Computed values

Within r2SCAN+rVV10, Hg2Zn2TeSe3 in C2 is found to have a LTC in the direction of easiest heat flow at 300 K from the phonon Boltzmann equation at the r2SCAN level of 0.86 W/mK.